{"compound": "Cd3ZnTe4", "space_group": "P3m1, trigonal", "method": "PBE", "orientationally averaged effective hole mass (harmonic average) [mₑ]": 0.163, "G_VRH [GPa]": 14.40, "Young's modulus E in the Hill approximation [GPa]": 38.19, "elastic constant C11 [GPa]": 55.53, "elastic constant C12 [GPa]": 28.65}
{"compound": "K2PbGeO4", "space_group": "C2", "method": "PBEsol", "remark": "doubtful", "orientationally averaged effective hole mass (harmonic average) [mₑ]": 4.062}
{"compound": "CdHgMg3Se5", "space_group": "Imm2, orthorhombic", "method": "PBE", "orientationally averaged effective hole mass (harmonic average) [mₑ]": 0.367}
{"compound": "TiSiO4", "space_group": "F-43m, cubic", "method": "LDA", "remark": "doubtful", "orientationally averaged effective hole mass (harmonic average) [mₑ]": 1.627}
{"compound": "WMo3Te8", "space_group": "Imm2", "method": "LDA", "remark": "doubtful", "orientationally averaged effective hole mass (harmonic average) [mₑ]": 1.385}
{"compound": "ZrTi3O8", "space_group": "Cm, monoclinic", "system": "at 10 GPa", "method": "PBEsol", "remark": "doubtful", "orientationally averaged effective hole mass (harmonic average) [mₑ]": 3.323}
{"compound": "YInAlN3", "space_group": "C2/m, monoclinic", "method": "MS2", "orientationally averaged effective hole mass (harmonic average) [mₑ]": 0.631}
{"compound": "TiSiC2", "space_group": "R3m, rhombohedral", "system": "+1.6% [0001] uniaxial strain, lateral dimensions fixed", "method": "r2SCAN+D3(BJ)-ATM", "remark": "doubtful", "orientationally averaged effective hole mass (harmonic average) [mₑ]": 1.395}
{"compound": "Na5InSe2S2", "space_group": "P21, monoclinic", "method": "PBEsol", "orientationally averaged effective hole mass (harmonic average) [mₑ]": 0.553}
{"compound": "perovskite TlMnF3", "system": "+2.25% [001] uniaxial strain", "method": "TPSS", "remark": "doubtful", "orientationally averaged effective hole mass (harmonic average) [mₑ]": 3.072}
{"compound": "Mg2CdZnS4", "space_group": "P4mm, tetragonal", "method": "RPBE+D3+U", "orientationally averaged effective hole mass (harmonic average) [mₑ]": 0.473}
{"compound": "Ge4SSe3", "space_group": "Pmc21, orthorhombic", "system": "-1% [100] uniaxial strain", "method": "rev-vdW-DF2", "orientationally averaged effective hole mass (harmonic average) [mₑ]": 0.381, "strain energy [meV atom⁻¹]": 0.345, "tension-positive uniaxial stress [GPa]": -0.515}
{"compound": "CdZnSSe", "space_group": "P3m1, trigonal", "system": "keeping the HgZnSSe lattice", "method": "PBEsol", "orientationally averaged effective hole mass (harmonic average) [mₑ]": 0.289}
{"compound": "Ag3IBr2", "space_group": "P-3m1, trigonal", "method": "RPBE", "orientationally averaged effective hole mass (harmonic average) [mₑ]": 0.620, "G_VRH [GPa]": 7.10, "Young's modulus E in the Hill approximation [GPa]": 19.65, "elastic constant C11 [GPa]": 38.26, "elastic constant C12 [GPa]": 23.96}
{"compound": "K5LiS3", "space_group": "P-62m", "method": "PBE", "remark": "doubtful", "orientationally averaged effective hole mass (harmonic average) [mₑ]": 6.099}
{"compound": "MgNiO2", "space_group": "R-3m, rhombohedral", "system": "biaxially strained by +2.4% in the (0001) plane", "method": "mBJ", "remark": "doubtful", "orientationally averaged effective hole mass (harmonic average) [mₑ]": 2.052}
{"compound": "InAlPAs", "space_group": "R3m, rhombohedral", "system": "-1.5% biaxial strain parallel to (0001), zero out-of-plane strain", "method": "PBEsol", "orientationally averaged effective hole mass (harmonic average) [mₑ]": 0.166, "strain energy [meV atom⁻¹]": 5.825, "mean biaxial stress (tension positive) [GPa]": -2.645}
{"compound": "InGaAl2O6", "space_group": "R3", "method": "PBE", "orientationally averaged effective hole mass (harmonic average) [mₑ]": 1.840}
{"compound": "MoS2", "system": "2D form, εxx = +1%, other strain components zero, x ∥ shortest lattice vector", "method": "non-SCC DFTB+LJ (tight binding)", "orientationally averaged effective hole mass (harmonic average) [mₑ]": 0.663, "strain energy [meV atom⁻¹]": 1.500, "in-plane uniaxial stress (+ tensile, − compressive) [N/m]": 1.543}
{"compound": "In2SeS", "space_group": "P-6m2", "system": "-2% biaxial strain in the (0001) plane", "method": "r2SCAN+rVV10", "orientationally averaged effective hole mass (harmonic average) [mₑ]": 0.333, "strain energy [meV atom⁻¹]": 6.682, "mean biaxial stress (tension positive) [GPa]": -1.966}
{"compound": "ScAl3O6", "space_group": "R3, rhombohedral", "system": "biaxially strained by -1% in the (0001) plane", "method": "rSCAN", "remark": "doubtful", "orientationally averaged effective hole mass (harmonic average) [mₑ]": 2.886}
{"compound": "H4SnN2F2", "space_group": "C2/m, monoclinic", "system": "applied [001]–[010] shear of +0.75%", "method": "rev-vdW-DF2", "remark": "doubtful", "orientationally averaged effective hole mass (harmonic average) [mₑ]": 1.027}
{"compound": "cubic CsSnBr3", "space_group": "Pm-3m", "method": "PBEsol", "remark": "doubtful: the gap is so narrow that the bands may be inverted", "orientationally averaged effective hole mass (harmonic average) [mₑ]": 0.025}
{"compound": "GaAlAsSb", "space_group": "P3m1, trigonal", "method": "PBE+D3", "remark": "doubtful: the gap is so narrow that the bands may be inverted", "orientationally averaged effective hole mass (harmonic average) [mₑ]": 0.109}